Computed values

We ran PET-OMat-S (machine-learned potential) on Na2PdC2 (space group P-3m1) (+2% biaxial strain in the (0001) plane) and found that its energy relative to the unstrained cell is 2.917 meV/atom and its mean in-plane stress, positive in tension is 1.183 GPa.

When B3PAs2 (space group Imm2) (+2.4% biaxial strain in the (100) plane) is calculated with DFT-PBEsol, the energy relative to the unstrained cell is 16.96 meV/atom and the mean in-plane stress, positive in tension is 8.491 GPa.

When AuAg3In2 (space group P-6m2) (+3.6% biaxial strain in the (0001) plane) is calculated with MACE-MPA-0 (machine-learned potential), the energy relative to the unstrained cell is 18.68 meV/atom and the mean in-plane stress, positive in tension is 3.821 GPa.

When TiWO5 (space group Amm2) (-3.6% biaxial strain in the (001) plane) is calculated with DFT-PBEsol (remark: doubtful), the energy relative to the unstrained cell is 54.95 meV/atom.

When SnGe9Si6 (space group P3m1) (+0.5% uniaxial strain along [0001]) is calculated with GFN1-xTB (tight binding), the energy relative to the unstrained cell is 0.230 meV/atom and the uniaxial stress, positive in tension is 0.610 GPa.

We ran DFT (r2SCAN) on NaLi2Bi3S6 (space group C2/m) (+3% biaxial strain in the (010) plane, other dimensions held) and found that its energy relative to the unstrained cell is 11.98 meV/atom and its mean in-plane stress, positive in tension is 2.648 GPa.

When RbAu3S2 (space group C2/m) (-2.25% uniaxial strain along [010]) is calculated with DFT-PBE, the energy relative to the unstrained cell is 7.165 meV/atom and the uniaxial stress, positive in tension is -3.399 GPa.

We ran MACE-MPA-0 (machine-learned potential) on Zn2SSe (space group P3m1) (+4.5% uniaxial strain along [11-20], other dimensions held) and found that its energy relative to the unstrained cell is 13.12 meV/atom and its uniaxial stress, positive in tension is 4.065 GPa.

We ran GFN1-xTB (tight binding) on Sn3PbGe4Si4 (space group Cm) (-0.5% uniaxial strain along [010]) and found that its energy relative to the unstrained cell is 0.131 meV/atom and its uniaxial stress, positive in tension is -0.352 GPa.

When FeSi-type cobalt monosilicide (+1% uniaxial strain along [001]) is calculated with DFT-PBE, the energy relative to the unstrained cell is 0.900 meV/atom and the uniaxial stress, positive in tension is 2.723 GPa.

When a freestanding sheet of HfPtSe2Te2 (-0.75% biaxial strain in its plane) is calculated with DFT (LDA), the energy relative to the unstrained cell is 1.220 meV/atom and the mean in-plane stress, positive in tension is -0.522 N/m.

We ran rev-vdW-DF2 on Ge2SSe (space group P21/m) (+3.6% biaxial strain in the (001) plane) and found that its energy relative to the unstrained cell is 14.64 meV/atom and its mean in-plane stress, positive in tension is 2.724 GPa.

We ran DFT (LDA) on Rb2PdTe2 (space group Immm) (-1.5% biaxial strain in the (001) plane) and found that its energy relative to the unstrained cell is 3.393 meV/atom and its mean in-plane stress, positive in tension is -1.051 GPa.

When BaSrHf2O6 (space group P4/mmm) (-0.8% biaxial strain in the (110) plane) is calculated with RPBE, the energy relative to the unstrained cell is 1.430 meV/atom and the mean in-plane stress, positive in tension is -2.468 GPa.

When MnGa4 (space group Im-3m) (+3.6% biaxial strain in the (001) plane) is calculated with MACE-MPA-0 (machine-learned potential), the energy relative to the unstrained cell is 18.39 meV/atom and the mean in-plane stress, positive in tension is 4.343 GPa.

When AlCu (space group P4/mmm) (-2.25% uniaxial strain along [110]) is calculated with DFT-PBE (remark: doubtful), the energy relative to the unstrained cell is 3.101 meV/atom and the uniaxial stress, positive in tension is -2.903 GPa.

When a sheet of Ga2SeS (-1% biaxial strain in its plane) is calculated with PET-OMat-S (machine-learned potential), the energy relative to the unstrained cell is 1.775 meV/atom and the mean in-plane stress, positive in tension is -0.970 N/m.

When monoclinic zirconium dioxide (+2% uniaxial strain along [001], other dimensions held) is calculated with SevenNet-0 (machine-learned potential), the energy relative to the unstrained cell is 3.393 meV/atom and the uniaxial stress, positive in tension is 4.512 GPa.

We ran PET-OMat-S (machine-learned potential) on RhCo (space group P-6m2) (+2% biaxial strain in the (0001) plane) and found that its energy relative to the unstrained cell is 10.45 meV/atom and its mean in-plane stress, positive in tension is 6.412 GPa.

We ran DFT-PBE on Au3Cu3Sn2 (space group P-6m2) (+2% biaxial strain in the (0001) plane) (remark: doubtful) and found that its energy relative to the unstrained cell is 2.372 meV/atom.

We ran SevenNet-l3i5 (machine-learned potential) on K2TaNbO6 (space group P4mm) (+2% biaxial strain in the (001) plane) and found that its energy relative to the unstrained cell is 11.55 meV/atom and its mean in-plane stress, positive in tension is 6.892 GPa.

We ran PET-OMAD-S (machine-learned potential) on In2Ga3AlAs6 (space group P1) (+1.2% biaxial strain in the (001) plane) and found that its energy relative to the unstrained cell is 2.781 meV/atom and its mean in-plane stress, positive in tension is 1.513 GPa.

We ran PET-OMat-S+D3(BJ) (machine-learned potential) on InGa3Se3S (space group P3m1) (+2% biaxial strain in the (0001) plane, other dimensions held) and found that its energy relative to the unstrained cell is 6.548 meV/atom and its mean in-plane stress, positive in tension is 2.019 GPa.

When Ge2HfN4 (space group Cc) (+1.5% biaxial strain in the (100) plane) is calculated with SevenNet-0 (machine-learned potential), the energy relative to the unstrained cell is 4.992 meV/atom and the mean in-plane stress, positive in tension is 4.307 GPa.